{"formula": "amorphous In-Ga-Zn oxide (In:Ga:Zn = 4:2:3)", "case": "O atom (bonded to 1 In, 1 Ga and 1 Zn; 2.30 Å from the defect) at interstitial H (charge +1; as a hydroxyl; nearest metals Zn at 2.5 Å, In at 2.6 Å, Ga at 2.6 Å, In at 3.3 Å and Ga at 3.4 Å)", "xc": "LAK on r2SCAN geometries", "remark": "such values missed their lab check; a learned potential made the glass; includes a lasting rearrangement of the glass", "¹⁷O QCC (C_Q) [MHz]": 3.69}
{"formula": "amorphous HfO2 with 6.7 OH per 100 Å² of surface", "case": "tetrakis(dimethylamido)hafnium adsorbed on a full inhibitor layer of acetylacetone (enol) (bound by Hacac + OH* → C5H7O2* + H2O; 3.3 per nm²), supercell area of 1.19 nm²", "xc": "HSE06-D3(BJ)//r2SCAN+rVV10", "remark": "not checked against measurements; one patch of a glass that a learned potential made", "molecular adsorption energy (negative if bound) [eV]": -0.81}
{"formula": "the reaction CNH2* → NH2* + C* on Ru(10-11)", "xc": "optB88-vdW//rev-vdW-DF2", "remark": "the same calculation in rev-vdW-DF2 missed its lab check", "intrinsic activation energy of the surface step, from the adsorbed reactant [eV]": 1.13}
{"formula": "wurtzite ZnO with Na on 4.17% of the cation sites and Al on 4.17% of the cation sites", "case": "stress-free, one quasi-random Zn44Na2Al2O48 cell, single domain", "xc": "LDA", "remark": "not checked against measurements", "piezoelectric coefficient e33 [C m⁻²]": 1.29, "piezoelectric coefficient e31 [C m⁻²]": -0.66, "piezoelectric coefficient e15 [C m⁻²]": -0.51, "effective piezoelectric stress coefficient e31,f of a clamped film [C m⁻²]": -1.33}
{"formula": "reaction Ti(N(CH3)2)3Cp(g) + 3 SiH3Cl(g) → TiSi2(s) + SiHCl3(g) + 3 CH3NCH2(g) + 5/2 C2H4(g) + 3 H2(g)", "xc": "RPBE//rev-vdW-DF2", "remark": "this method missed its lab check, putting depositions too far uphill", "reaction energy from total electronic energies [eV]": 2.53, "ΔG at 200 °C with each gas at 1 bar [eV]": -1.50, "ΔG at 300 °C with each gas at 1 bar [eV]": -2.28, "ΔG at 400 °C with each gas at 1 bar [eV]": -3.05}
{"formula": "4H-SiC", "sg": "P63mc", "case": "N on C's site next to P on C's site, 4H polytype, charge +1, spin 1/2, on the hexagonal site of C and the hexagonal site of C, about C1 symmetry, nucleus: N with 4 Si at 1.88 to 1.90 Å, part of the defect, 1.88 Å from the atom with the most spin", "xc": "HSE06", "remark": "sensitive to the k-mesh", "p-projected spin magnetization within the atom's PAW sphere [electrons]": 0.018}
{"formula": "a-InGaZnO (In:Ga:Zn = 10:1:1)", "case": "In atom (bonded to 6 O; 3.17 Å from the defect) at interstitial H (charge -1; as a hydroxyl; nearest metals In at 2.6 Å, Zn at 2.6 Å, In at 2.7 Å, In at 2.8 Å and Zn at 2.9 Å)", "xc": "LAK on r2SCAN geometries", "remark": "such values missed their lab check, which had only other elements; a learned potential made the glass; it may ionize in a larger cell; metals trap two of the electrons, and in HSE06 such forms are almost never as stable as charge +1", "¹¹⁵In quadrupolar coupling constant C_Q [MHz]": -232}
{"formula": "wurtzite aluminum nitride", "case": "vacant N site, charge +2, spin 1/2, about C3v symmetry, nucleus: Al with 4 N at 1.86 to 1.93 Å, 5.1 Å from the atom with the most spin, mean of 3 alike", "xc": "r2SCAN on HSE06 geometries", "e²qQ/h of ²⁷Al [MHz]": 6.44, "Voronoi atomic spin population ρ [electrons]": 0.002}
{"formula": "slab of Si(111) whose top-layer atoms are each capped with one H", "case": "etch step (*Si)SiBr3 + HCl(g) → *SiH + SiBr3Cl(g) (HCl breaking the last Si-Si back bond), in-plane cell area of 1.15 nm²", "xc": "r2SCAN+rVV10", "new Si-H bond length in the product [Å]": 1.50}
{"formula": "Ca_Al at the 180° (10-10) domain wall in wurtzite AlN", "case": "zigzag inversion domain boundary (IDB*), charge state q = -1, one defect per 185 Å² of wall, planar wall motion", "xc": "r2SCAN+rVV10", "remark": "not checked against measurements; uncorrected for its images' field, which can attract the wall", "domain-wall step barrier through the defect, easier direction [eV]": 5.863, "E_b (wall step through the defect, harder direction) [eV]": 6.192, "overall activation energy for the domain wall to cross the defect, easier direction [eV]": 6.180, "overall migration barrier of the domain wall past the defect in the harder direction [eV]": 6.192}
{"formula": "F on O's site in a stack of amorphous Al2O3 between Pt(111) electrodes", "case": "d = 2.5 Å from the electrode's outermost plane, interface 1, 2 Al + 1 Pt coordination, 9.9×10¹³ cm^-2", "xc": "HSE06", "remark": "one site in one model; run without spin; only its sign was checked against measurements", "electron injection barrier shift (positive = EWF increase) [eV]": -0.16}
{"formula": "W(110) (clean surface)", "case": "inhibitor layer of trimethylamine (bound by NMe3 → C3H8N* + ½ H2), supercell area of 1.48 nm²", "xc": "RPBE//r2SCAN+rVV10", "remark": "r2SCAN+rVV10 missed its lab check on layers' densities and losses; its electronic state is in doubt", "reaction energy per added molecule from 1.3 to 2 per nm² [eV]": 0.26, "reaction energy per added molecule from 2 to 2.7 per nm² [eV]": 0.30, "reaction energy per added molecule from 2.7 to 3.4 per nm² [eV]": 1.41, "reaction energy per added molecule from 3.4 to 4 per nm² [eV]": 1.87}
{"formula": "a-InGaZnO (In:Ga:Zn = 2:1:3)", "case": "O atom (bonded to 3 In and 2 Zn at 2.09 to 2.44 Å), undefected host, quenched structure no. 1", "xc": "r2SCAN with semicore states", "remark": "such values missed their lab check; a learned potential made the glass; the sign means little, as η is near 1", "¹⁷O QCC (C_Q) [MHz]": 0.78}
{"formula": "EI fragmentation of gaseous Te(SiH3) to Te⁺ (Te(SiH3) + e⁻ → Te⁺ + SiH3 + 2e⁻)", "xc": "PBE0-D3(BJ)//ωB97X-D3(BJ)", "remark": "not checked against measurements", "thermochemical reaction threshold ΔE(0 K) [eV]": 11.68}
{"formula": "polar o-ZrO2 with 6.25% of the cations replaced by Ce", "case": "(001) film, in-plane biaxial strain -1%, a single quasi-random Zr30Ce2O64 configuration", "xc": "LDA", "remark": "not checked against measurements", "calculated E_gap (counting any defect levels) [eV]": 2.19}
{"formula": "dissociative ionization of gaseous Ir(SiH3)(CO)3 by electron impact to give Ir(SiH3)(CO)2 + CO⁺ + 2 e⁻", "xc": "ωB97M-V//ωB97X-D3(BJ)", "remark": "not checked against measurements", "thermochemical reaction threshold ΔE(0 K) [eV]": 15.95}
{"formula": "third transition state in the aqueous cleavage of the Si-O bond of Si(OH)3-OSiH3 (a cluster model of SiO2) by water (helped by H3PO4)", "case": "3 further explicit waters, etchant at 1 mol/L, associative path; at this point: H transfer", "xc": "ωB97M-V/SMD//B3LYP-D4", "Wiberg bond index of the Si–O bond to the leaving group": 0.41, "central Si atomic charge (IAO) [e]": 1.87, "leaving-oxygen IAO charge [e]": -0.89}
{"formula": "the reaction SiCl* + H* → HCl* + Si* on Si-terminated Mo5Si3(110)", "xc": "harmonic transition-state theory on r2SCAN+rVV10//rev-vdW-DF2", "remark": "the same calculation in rev-vdW-DF2 missed its lab check on barriers", "log10 of the forward reaction rate per site in s⁻¹ at unit coverages and 200 °C": -9.9, "log10 of the forward reaction rate per site in s⁻¹ at unit coverages and 300 °C": -5.8, "log10 of the forward reaction rate per site in s⁻¹ at unit coverages and 400 °C": -2.9, "log10 of the reverse reaction rate per site in s⁻¹ at unit coverages and 300 °C": 9.5}
{"formula": "wurtzite AlN alloyed with Nd at 8.33% of the cation sites", "case": "fully relaxed, single Al44Nd4N48 SQS, single domain", "xc": "r²SCAN", "remark": "not checked against measurements", "piezoelectric coefficient e33 [C m⁻²]": 1.47, "piezoelectric coefficient e31 [C m⁻²]": -0.58, "piezoelectric coefficient e15 [C m⁻²]": -0.36, "effective piezoelectric stress coefficient e31,f of a clamped film [C m⁻²]": -1.05}
{"formula": "amorphous SiCN:H with a hydrogen content of 39 at.% (simulation cell Si36N22C28H54)", "case": "reaction Si-H + HCl → Si-Cl + H2 of one molecule with one Si-H bond, scissile bond 1.49 Å, one site picked for a low-lying TS, Si reaction center bound to 1 H, 1 N and 2 C, departing H bound to 1 Si", "xc": "PBE0-D3(BJ) on r2SCAN+rVV10 geometries", "remark": "the same calculation in r2SCAN+rVV10 missed its lab check on reaction energies; the glass is a bond-switching model", "ΔE_rxn (vs. free molecule + empty glass, by-product removed to the gas phase, negative = favourable) [eV]": -1.10}
{"formula": "Nb(C2H5)Br4···Al(C2H5)2Br product complex formed by gas-phase ligand exchange between NbBr5 and Al(C2H5)3", "case": "2S+1 = 1", "xc": "PBE0-D3(BJ)//ωB97X-D3(BJ)", "remark": "not checked against measurements", "enthalpy change from the free reactants at 298 K [kJ mol⁻¹]": -134.4}
{"formula": "wurtzite Al0.67Sc0.33N with Ca on 6.25% of the cation sites and compensating vacancies on 2.08% of the N sites", "case": "stress-free, one quasi-random Al29Sc16Ca3N47 cell", "xc": "HSE06 on r2SCAN+rVV10 geometries", "remark": "this method missed its lab check", "calculated E_gap (counting any defect levels) [eV]": 3.43}
{"formula": "the aqueous cleavage of the Si-Br bond of SiH3-Br by acid hydrolysis with H3O⁺", "case": "3 further explicit waters, etchant at 1 mol/L, associative path", "xc": "DLPNO-CCSD(T)/CBS//B3LYP-D4 plus ωB97M-V/SMD solvation", "remark": "this method missed its lab check; the change with temperature is unreliable; rough, as its top isn't a saddle; probably too high, as the hydronium must stay beside the bond", "log10 of the pseudo-first-order Eyring rate constant per bond in s⁻¹ at 80 °C and 1 mol/L etchant": 2.1, "log10 of the pseudo-first-order Eyring rate constant per bond in s⁻¹ at 160 °C and 1 mol/L etchant": 2.4}
{"formula": "TS of MoCl5(g) + SiH(OSiH3)3(g) → Mo(Si(OSiH3)3)Cl4(g) + HCl(g)", "case": "doublet path; second reactant: a molecular model of a hydride; surface modeled: silica", "xc": "ωB97X-D3(BJ)", "remark": "another of the model's groups binds in the highest saddle, which may lie too low", "summed atomic spin populations Σρ_spin of the reactant 1 fragment": 1.06}